crystal	case	theory	remark	O 1s binding energy shift without final-state effects, relative to the O average in the defect-free film [eV]	initial-state O 1s core-level shift (CLS) from the same atom's binding energy in the pristine structure [eV]
InGaZnO4 in the amorphous state	O atom (bonded to 2 In, 1 Ga and 1 Zn; 2.85 Å from the defect) at interstitial H (charge +1; as a hydroxyl; nearest metals Zn at 2.2 Å, Ga at 2.4 Å, In at 2.7 Å, Ga at 2.8 Å and In at 2.9 Å)	r2SCAN meta-GGA	not checked against measurements; a learned potential made the glass; without the cell's charged background, about 0.2 eV higher per unit of positive charge; with the core hole its sign may differ	0.53	0.15
amorphous In-Ga-Zn oxide (In:Ga:Zn = 1:2:1)	O atom (bonded to 2 In and 2 Ga; 2.62 Å from the defect) at interstitial H (charge -1; as H on metal; nearest metals Zn at 1.6 Å, In at 1.9 Å, Ga at 2.8 Å, In at 2.9 Å and In at 2.9 Å)	r2SCAN meta-GGA	not checked against measurements; a learned potential made the glass; usually not the lowest form at this charge; without the cell's charged background, about 0.2 eV higher per unit of positive charge; with the core hole its sign may differ	-0.35	-0.31
amorphous indium zinc oxide with an atomic In:Zn ratio of 1:3	O atom (bonded to 4 Zn; 3.86 Å from the defect) at interstitial H (charge -1; as a hydroxyl; nearest metals Zn at 2.2 Å, In at 2.4 Å, Zn at 2.5 Å, In at 2.6 Å and Zn at 2.6 Å)	r2SCAN meta-GGA	not checked against measurements; a learned potential made the glass; it may ionize in a larger cell; metals trap two of the electrons, and in HSE06 such forms are almost never as stable as charge +1; includes a lasting rearrangement of the glass; without the cell's charged background, about 0.2 eV higher per unit of positive charge; with the core hole its sign may differ	-0.17	0.19
In-Ga-Zn oxide (amorphous, 2:3:1 metal atomic ratio)	O atom (bonded to 3 Ga; 3.90 Å from the defect) at an O vacancy (charge +2; the missing O was bonded to 1 In and 2 Ga; nearest metals In at 2.2 Å, Ga at 2.2 Å, Ga at 2.3 Å, In at 3.4 Å and Zn at 3.4 Å)	r2SCAN meta-GGA	not checked against measurements; a learned potential made the glass; without the cell's charged background, about 0.2 eV higher per unit of positive charge; with the core hole its sign may differ	-0.04	0.80
amorphous indium zinc oxide with an atomic In:Zn ratio of 1:2	O atom (bonded to 2 In and 2 Zn; 3.62 Å from the defect) at an O vacancy (charge 0; the missing O was bonded to 1 In and 3 Zn; nearest metals In at 1.3 Å, Zn at 1.7 Å, Zn at 2.4 Å, Zn at 2.6 Å and Zn at 3.5 Å)	r2SCAN meta-GGA	not checked against measurements; a learned potential made the glass; with the core hole its sign may differ	-0.19	0.10
In2O3 in the amorphous state	O atom (bonded to 3 In; to 4 In without the defect; 3.31 Å from the defect) at an O vacancy holding one H (charge +1; as H on metal; the missing O was bonded to 4 In; nearest metals In at 2.0 Å, In at 2.5 Å, In at 2.6 Å, In at 3.0 Å and In at 3.7 Å)	r2SCAN meta-GGA	not checked against measurements; a learned potential made the glass; without the cell's charged background, about 0.2 eV higher per unit of positive charge; with the core hole its sign may differ	0.07	-0.06
In-Ga-Zn oxide (amorphous, 3:2:1 metal atomic ratio)	O atom (neighbours Zn at 2.06 Å (which has 5 O), In at 2.15 Å (5 O), In at 2.16 Å (6 O), In at 2.24 Å (6 O); 2.68 Å from the defect) at interstitial H (charge -1; as H on metal; nearest metals In at 1.9 Å, In at 1.9 Å, Zn at 2.7 Å, In at 3.2 Å and In at 3.3 Å)	r2SCAN meta-GGA	not checked against measurements; a learned potential made the glass; usually not the lowest form at this charge; without the cell's charged background, about 0.2 eV higher per unit of positive charge; with the core hole its sign may differ	-0.65	-0.49
amorphous indium gallium oxide with an atomic In:Ga ratio of 2:1	O atom (bonded to 2 In and 1 Ga; 2.98 Å from the defect) at an O vacancy holding one H (charge +1; as H on metal; the missing O was bonded to 2 In and 1 Ga; nearest metals In at 1.9 Å, In at 2.1 Å, Ga at 2.6 Å, Ga at 3.1 Å and Ga at 3.3 Å)	r2SCAN meta-GGA	not checked against measurements; a learned potential made the glass; without the cell's charged background, about 0.2 eV higher per unit of positive charge; with the core hole its sign may differ	-0.29	0.07
In-Ga-Zn oxide (amorphous, 1:1:2 metal atomic ratio)	O atom (bonded to 2 Ga and 1 Zn; to 1 In and 2 Ga without the defect; 3.09 Å from the defect) at an O vacancy (charge +2; the missing O was bonded to 1 In, 1 Ga and 2 Zn; nearest metals Zn at 1.8 Å, In at 2.3 Å, Zn at 2.5 Å, Zn at 3.0 Å and Ga at 3.1 Å)	r2SCAN meta-GGA	not checked against measurements; a learned potential made the glass; includes a lasting rearrangement of the glass; without the cell's charged background, about 0.2 eV higher per unit of positive charge; with the core hole its sign may differ	0.10	-0.25
In-Ga-Zn oxide (amorphous, 1:1:4 metal atomic ratio)	O atom (bonded to 1 In and 4 Zn; to 1 In and 3 Zn without the defect; 2.76 Å from the defect) at an O vacancy holding two H (charge +2; as one H on metal and a hydroxyl; the missing O was bonded to 1 In and 3 Zn; nearest metals Zn at 1.9 Å, Zn at 2.0 Å, Zn at 2.4 Å, In at 2.6 Å and Ga at 3.1 Å)	r2SCAN meta-GGA	not checked against measurements; a learned potential made the glass; without the cell's charged background, about 0.2 eV higher per unit of positive charge; with the core hole its sign may differ	-0.29	0.00
In-Ga-Zn oxide (amorphous, 2:1:1 metal atomic ratio)	O atom (bonded to 2 Ga and 2 Zn; 2.69 Å from the defect) at an O vacancy (charge 0; the missing O was bonded to 1 In and 2 Ga; nearest metals In at 1.5 Å, Ga at 1.7 Å, Ga at 2.8 Å, Zn at 3.2 Å and Zn at 3.3 Å)	r2SCAN meta-GGA	not checked against measurements; a learned potential made the glass; with the core hole its sign may differ	0.49	0.00
In-Ga-Zn oxide (amorphous, 5:1:6 metal atomic ratio)	O atom (bonded to 2 In and 2 Zn; 3.78 Å from the defect) at an O vacancy (charge 0; the missing O was bonded to 1 In and 3 Zn; nearest metals In at 1.5 Å, Zn at 1.5 Å, Zn at 2.4 Å, Zn at 2.9 Å and In at 3.5 Å)	r2SCAN meta-GGA	not checked against measurements; a learned potential made the glass; it may ionize in a larger cell; with the core hole its sign may differ	-0.18	0.10
amorphous In-Ga-Zn oxide (In:Ga:Zn = 2:2:1)	O atom (bonded to 1 In, 2 Ga and 1 Zn; to 1 In and 2 Ga without the defect; 3.43 Å from the defect) at interstitial H (charge +1; as a hydroxyl; nearest metals Zn at 2.5 Å, Zn at 2.7 Å, Ga at 2.8 Å, In at 2.8 Å and In at 2.9 Å)	r2SCAN meta-GGA	not checked against measurements; a learned potential made the glass; without the cell's charged background, about 0.2 eV higher per unit of positive charge; with the core hole its sign may differ	0.23	0.15
amorphous In-Ga-Zn oxide (In:Ga:Zn = 5:1:3)	O atom (bonded to 2 In and 2 Zn; 3.44 Å from the defect) at an O vacancy (charge 0; the missing O was bonded to 3 In and 1 Zn; nearest metals Zn at 1.6 Å, In at 2.0 Å, In at 2.2 Å, In at 2.4 Å and In at 3.6 Å)	r2SCAN meta-GGA	not checked against measurements; a learned potential made the glass; it may ionize in a larger cell; with the core hole its sign may differ	-0.26	-0.15
In-Ga-Zn oxide (amorphous, 3:1:2 metal atomic ratio)	O atom (bonded to 2 In and 2 Zn; to 2 In and 1 Zn without the defect; 3.58 Å from the defect) at interstitial H (charge -1; as a hydroxyl; nearest metals In at 2.4 Å, In at 2.5 Å, Ga at 2.6 Å, Zn at 2.7 Å and Zn at 2.8 Å)	r2SCAN meta-GGA	not checked against measurements; a learned potential made the glass; metals trap two of the electrons, and in HSE06 such forms are almost never as stable as charge +1; without the cell's charged background, about 0.2 eV higher per unit of positive charge; with the core hole its sign may differ	-0.21	0.23
amorphous indium zinc oxide with an atomic In:Zn ratio of 5:1	O atom (bonded to 4 In; 2.80 Å from the defect) at an O vacancy holding two H (charge +2; as one H on metal and a hydroxyl; the missing O was bonded to 3 In; nearest metals In at 2.1 Å, In at 2.1 Å, In at 2.3 Å, In at 3.4 Å and In at 3.6 Å)	r2SCAN meta-GGA	not checked against measurements; a learned potential made the glass; includes a lasting rearrangement of the glass; without the cell's charged background, about 0.2 eV higher per unit of positive charge; with the core hole its sign may differ	0.14	0.28